DFT results

| Formula | Space group | Case | Method | Remark | Result |
|---|---|---|---|---|---|
| tetragonal LaInO | P4/nmm | (100) face, 8.1 Å thick film | r²SCAN+D4 | - | work function φ 2.81 eV |
| trigonal HfZrTiTe6 | P3m1 | neutral tellurium vacancy (site 1 of 6), periodic cell with 36 atoms | HSE06+D3(BJ) | - | density of states within about 0.4 eV of the Fermi energy 0.311 states/eV per atom |
| monoclinic MoAs2 | C2/m | (110) face, 12.1 Å thick film | r²SCAN+SOC | - | density of states within about 0.2 eV of the Fermi energy 0.550 states/eV per atom |
| hexagonal YAu2In | P63/mmc | - | PBEsol | - | lowest zone-centre optic mode frequency (negative when imaginary) 44.12 1/cm |
| tetragonal SrAu2ZnGa | I-4m2 | - | PBEsol | - | cell volume per atom 21.1 Å^3/atom |
| rhombohedral SrTi4O8 | R-3m | zirconium-on-titanium substitution (site 1 of 2), sublattice concentration 1/8 | PBEsol+DMFT | - | maximum dynamically screened moment of a d shell in the paramagnetic state 0.842 μB; max. d-shell μ_inst 1.377 μB |
| tetragonal TaNb9 | P4/mmm | (110) face, 4.6 Å thick film | HSE12s | - | density of states within about 0.2 eV of the Fermi energy 0.921 states/eV per atom |
| tetragonal Cd5SSe4 | I-4 | (100) face, 19.1 Å thick film | HSE06 | - | computed Eg^dir 1.297 eV |
| rhombohedral Rh2Ni3 | R-3m | - | r2SCAN | doubtful | elastic stiffness constant C44 101.0 GPa; Poisson's ratio (Hill) 0.280; speed of sound (longitudinal, polycrystalline) 6.110 km/s; S-wave velocity of the polycrystalline material 3.377 km/s; Debye temperature derived from elastic moduli 487.4 K |
| LaFe5Al7 | C2 | Au substituting for Fe (next to 7 Al and 3 Fe), 1 in 10 | r2SCAN | - | density of states within about 0.4 eV of the Fermi energy 0.472 states/eV per atom; spin polarisation in the vicinity of the Fermi level -33.65 %; net spin magnetic moment per cell 20.38 μB; largest atomic spin magnetic moment 2.812 μB |
| orthorhombic CaGe2O5 | Pbam | hydrogen-on-oxygen substitution (site 1 of 4), sublattice concentration 1/20 | HSE06 | - | computed largest eigenvalue gap in the neighborhood of the Fermi level 3.144 eV; computed occupied-unoccupied gap 1.379 eV; net spin magnetic moment per cell 1 μB; largest atomic spin magnetic moment 0.293 μB |
| PtBiS | P213 | (001) surface, 6.3 Å film | HSE06 | - | valence band maximum below the vacuum level 4.86 eV |
| monoclinic TiNbWAl9 | Cm | neutral aluminum vacancy (next to 8 Al, 3 Nb and 1 Ti), 36-atom supercell, referenced to the pure elements | LDA | doubtful: it includes the strain energy of another functional's geometry | formation energy 2.56 eV |
| Ta4Nb2C3 | P3m1 | neutral B interstitial, 36-atom cell, from the pure elements | PBEsol | - | formation energy -0.43 eV |
| InGa2AlP4 | I-4 | Se substituting for P, 1 in 16 | r2SCAN | - | substitution energy 0.84 eV |
| hexagonal Ti3ZnN | P63/mmc | (10-10) face, 4.9 Å thick film | LDA | - | density of states within about 0.2 eV of the Fermi energy 1.375 states/eV per atom |
| tetragonal Fe2Al | I41/amd | (110) face, 6.3 Å thick film | r2SCAN | - | density of states within about 0.2 eV of the Fermi energy 0.564 states/eV per atom; spin polarisation in the vicinity of the Fermi level -32.98 %; largest atomic spin magnetic moment 2.962 μB |
| monoclinic CaV2O6 | C2/c | (001) face, 11.1 Å thick film | HSE06 | - | nearest-neighbor distance averaged over all atoms 1.737 angstrom; separation of the film's two opposite outermost atomic planes 10.77 angstrom; minimum atomic pair distance r_min 1.619 angstrom |
| Nb2C | P-3m1 | Mn substituting for Nb, 1 in 18 | LDA | - | density of states within about 0.4 eV of the Fermi energy 0.535 states/eV per atom; spin polarisation in the vicinity of the Fermi level -0.98 %; largest atomic spin magnetic moment 1.852 μB |
| MgHgS2 | - | thin film exposing the (010) face, ~9 Å thick, indexed on the ordered crystal's axes, outermost Hg replaced by Pb | PBEsol+U | - | valence band maximum below the vacuum level 6.34 eV |
| orthorhombic W3Fe4Ga | Pmmm | - | PBEsol | doubtful | computed Eg 0.00 eV |
| NbRu2Fe | P4/mmm | (110) surface, 11.0 Å film | r2SCAN | - | work function φ 4.60 eV |
| tetragonal TiCo5Al4 | P4/mmm | neutral aluminum-on-titanium antisite, 40-atom supercell, referenced to the pure elements | r2SCAN | doubtful: it includes the strain energy of another functional's geometry | formation energy -1.48 eV |
| tetragonal Mg2RhAu | P4/mmm | - | MACE-MPA-0 (machine-learned potential) | - | elastic stiffness constant C44 55.23 GPa; Poisson's ratio (Hill) 0.306 |
| hexagonal Ti4C3Sb | P63/mmc | - | PET-MAD-S 1.6 (machine-learned potential) | - | elastic stiffness constant C44 97.69 GPa; Poisson's ratio (Hill) 0.248 |
| PtPd3 | I4/mmm | (100) surface, 5.8 Å film | EAM (force field) | - | specific surface energy 1.80 J/m^2 |
| tetragonal ScSbO4 | I41md | neutral scandium vacancy, periodic cell with 24 atoms | r2SCAN | - | average outward relaxation of the first-neighbor shell around the defect 0.081 angstrom; largest displacement magnitude among host-lattice atoms 0.320 angstrom |
| tetragonal BiSeO | I4/mmm | arsenic-on-selenium substitution, sublattice concentration 1/10 | vdW-DF-cx | doubtful: the moment doesn't fit the electron count, so bands are partly filled on this k-mesh | net spin magnetic moment per cell 0.781 μB; largest atomic spin magnetic moment 0.202 μB |
| rhombohedral Sc3Ag3InSe8 | R-3m | neutral indium-on-scandium antisite, periodic cell with 30 atoms | r2SCAN | - | density of states within about 0.4 eV of the Fermi energy 0.420 states/eV per atom |
| tetragonal MgCN2 | I-42d | (110) face, 15.8 Å thick film | rev-vdW-DF2 | doubtful: the cells may differ in a second way, such as a distortion that only some of them made, so their differences needn't come from the stated change | valence band maximum below the vacuum level 6.54 eV |
| LaPt2Ge | Pnma | (100) surface, 7.6 Å film | r2SCAN | - | density of states within about 0.2 eV of the Fermi energy 0.600 states/eV per atom |
| tetragonal Cs2ZnF5 | P4/mmm | neutral fluorine vacancy (5-fold site), periodic cell with 32 atoms | LDA | - | density of states within about 0.4 eV of the Fermi energy 0.508 states/eV per atom |